DFT results

[r²SCAN+rVV10] KZnAsSe3 (space group P21/m): electron density of states mass = 0.62 m_e, effective density of conduction states at 300 K = 1.2e+19 per cm³, distance to the next conduction band = 0.75 eV, hole mass = 0.77 m_e, hole density of states mass = 2.4 m_e, effective density of valence states at 300 K = 9.2e+19 per cm³
[DFT (r2SCAN)] Rb3AuPb4 (space group Pmmn): distance to the next valence band = 0.00 eV